First-principles data

SbNbO4 [I41/a] by DFT-r2SCAN => mean electronic dielectric constant ε∞ 7.128, n_avg (long-wavelength limit, mean over directions) 2.670, Δn (ne − no) -0.249 [measured: SbNbO4 (stibiocolumbite, Pna21): refractive index = 2.419 (single crystal, at 589 nm, middle principal value)]
Y2ScCu3O6 [C2/m] by DFT-r2SCAN => mean electronic dielectric constant ε∞ 4.913, n_avg (long-wavelength limit, mean over directions) 2.217